{"compound": "hafnon (HfSiO4)", "system": "oxygen–silicon divacancy (V_{O}–V_{Si}), charge -1, spin 1/2, about C1 symmetry, nucleus: O with 2 Hf at 1.92 to 1.99 Å, 2.58 Å from the atom with the most spin", "method": "PBEsol on HSE06 geometries", "remark": "this charge is never the stable one", "isotropic hyperfine parameter a for ¹⁷O [MHz]": -16.1, "¹⁷O dipolar hyperfine coupling T (A∥ = a_iso + 2T) [MHz]": -9.71, "CQ(¹⁷O) [MHz]": 1.39, "net unpaired spin inside the atomic Voronoi polyhedron [electrons]": 0.062}
{"compound": "rutile SnO2", "space_group": "P42/mnm", "system": "Fe on Sn's site, charge -1, spin 5/2, about D2h symmetry, nucleus: O with 2 Sn at 2.03 to 2.04 Å and 1 Fe at 2.04 Å, 2.04 Å from the atom with the most spin, mean of 4 alike", "method": "DD-PBE0 on HSE06 geometries", "isotropic hyperfine parameter a for ¹⁷O [MHz]": -12.0, "¹⁷O dipolar hyperfine coupling T (A∥ = a_iso + 2T) [MHz]": -2.37, "CQ(¹⁷O) [MHz]": 5.79, "net unpaired spin inside the atomic Voronoi polyhedron [electrons]": 0.100}